DFT results

HSE06 on r2SCAN geometries predicts that a Zn atom (bonded to 4 O; 2.85 Å from the defect) at an O vacancy (charge +2; the missing O was bonded to 2 In and 2 Zn; nearest metals In at 2.0 Å, Zn at 2.4 Å, In at 2.7 Å, Zn at 2.8 Å and In at 3.4 Å) in amorphous oxide with a metal composition of In:Ga:Zn = 4:1:1 (remark: such values missed their lab check; a learned potential made the glass; includes a lasting rearrangement of the glass) has a quadrupole coupling C_Q of ⁶⁷Zn of -31.4 MHz.

HSE gives interstitial Mo (Moᵢ) in sphalerite zinc telluride (remark: a lower state may be missing; this method missed its lab check on levels) an emission width at 300 K (hole capture at charge 0) of 0.26 eV.

HSE predicts that N occupying the oxygen site in underdense a-InGaZnO₄ (ρ = 5.24 g cm⁻³) (on a fourfold O site with Zn (1.99, 2.00 Å) and In (2.05, 2.16 Å) neighbors in the pristine host, Fermi energy at the conduction band edge, with respect to ½N₂ and ½O₂) (remark: a learned potential made the glass; not checked against measurements, and a related check on crystals missed; one site in one model) has a formation energy (charge +1) of 5.63 eV and a formation energy (charge -1) of 3.78 eV.

ωB97M-V//ωB97X-D3(BJ) gives gaseous Sn(SiH3)4 (name: tetrakis(silyl)tin) a root-mean-square radius of the extra electron's orbital in the relaxed anion of 2.8 Å.